Computed values

TiSnSe4 (Pmn2_1, no. 31); rev-vdW-DF2 (remark: doubtful: it includes the strain energy of another functional's geometry); E_f: -0.68 eV atom⁻¹
Lu6AlGaO12 (R-3); PBEsol; volumetric mass density: 8.919 g/cm³; mean nearest-neighbour distance: 2.031 Å; unit cell dimension a: 9.091 Å; c: 10.44 Å; average nearest-neighbor distance around Al (CN = 6): 1.934 Å; average nearest-neighbor distance around Ga (CN = 6): 2.025 Å